Simulation summary

When ordered Rb0.75Na0.25O3 [#121] is calculated with PBE, the mixing energy relative to NaO3 and RbO3 in the I4/mcm structure is 3.619 meV per atom. We ran PBE on ordered Rb0.5Na0.5O3 [#23] and found that its mixing energy relative to NaO3 and RbO3 in the I4/mcm structure is 2.971 meV per atom.